Simulation summary

La3Co2In4 (P-6)
functional: r2SCAN meta-GGA
mean net atomic charge of La from Bader analysis: 1.25 e
mean net atomic charge of Co from Bader analysis: -0.80 e
mean net atomic charge of In from Bader analysis: -0.54 e

Y₃Pd₂Al₉ (Immm)
functional: r2SCAN meta-GGA
mean net atomic charge of Y from Bader analysis: 1.55 e
mean net atomic charge of Pd from Bader analysis: -2.38 e
mean net atomic charge of Al from Bader analysis: 0.01 e

SnVBr₄ (P2/m)
functional: r2SCAN+U+rVV10
mean net atomic charge of Sn from Bader analysis: 1.17 e
mean net atomic charge of V from Bader analysis: 1.35 e
mean net atomic charge of Br from Bader analysis: -0.63 e

ScMgRu₄Ga₂ (P4/mmm)
functional: r2SCAN meta-GGA
mean net atomic charge of Sc from Bader analysis: 1.50 e
mean net atomic charge of Mg from Bader analysis: 1.58 e
mean net atomic charge of Ru from Bader analysis: -0.90 e
mean net atomic charge of Ga from Bader analysis: 0.25 e